Computed values

compound  system  functional  remark  ΔE_rxn (species adsorbed separately) [eV]
Si₃H₈* dissociation to SiH₃SiH₂* and SiH₃* on the Si-terminated NbSi₂(101̄2) surface at a precoverage of 6.5 Br nm⁻²  periodic surface cell of 1.53 square nanometres  RPBE//rev-vdW-DF2  not checked against measurements; the surface itself rearranges; an adsorbed state may be short-lived; the layer rearranges into a higher form than its reference, and a lower one may exist  0.64